Computed values

atomic Si on the Al/Co-terminated CoAl(110) surface (1.5 Si atoms/nm², most stable site) was studied in rev-vdW-DF2 (remark: metastable, as a structure with a displaced host atom lies lower), where its Si local vibrational mode (LVM) frequency, lowest of three, host frozen equals 174 cm⁻¹, its vibrational wavenumber of Si in the frozen host (intermediate mode of three) equals 219 cm⁻¹ and its frozen-host frequency of the hardest of the three vibrational modes of the silicon atom equals 314 cm⁻¹.